compound & space group & method & result \\
\hline
V5NiPt4 & P4/mmm & r2SCAN + SOC & μ_orb of Ni (spins ∥ c) 0.026 Bohr magnetons; orbital moment μL of Ni for spins parallel to the a axis 0.017 Bohr magnetons \\
MnFe₂PtN & P4/mmm & r2SCAN + SOC & μ_orb of Mn (spins ∥ c) 0.032 Bohr magnetons; μ_orb of Fe (spins ∥ c) 0.068 Bohr magnetons; orbital moment μL of Mn for spins parallel to the a axis 0.022 Bohr magnetons; orbital moment μL of Fe for spins parallel to the a axis 0.081 Bohr magnetons \\
HfFe₂Al₅ & I4/mmm & r2SCAN + SOC & μ_orb of Hf (spins ∥ c) 0.009 Bohr magnetons; μ_orb of Fe (spins ∥ c) 0.070 Bohr magnetons; orbital moment μL of Hf for spins parallel to the a axis 0.009 Bohr magnetons; orbital moment μL of Fe for spins parallel to the a axis 0.076 Bohr magnetons \\
MoCr₂MnAl₂ & P4mm & r2SCAN + SOC & μ_orb of Mo (spins ∥ c) 0.004 Bohr magnetons; μ_orb of Mn (spins ∥ c) 0.018 Bohr magnetons; orbital moment μL of Mo for spins parallel to the a axis 0.009 Bohr magnetons; orbital moment μL of Mn for spins parallel to the a axis 0.017 Bohr magnetons \\